| Crystal | Symmetry | Case | Functional | Volume per atom [Å³ per atom] |
|---|---|---|---|---|
| hexagonal ordered Hg₀.₅Zn₀.₅S | P6₃mc | - | Stillinger-Weber (force field) | 22.3 |
| orthorhombic Cu₃AlPt₂TaTi | Pmm2 | -3% equibiaxial strain in (001) | r²SCAN | 14.1 |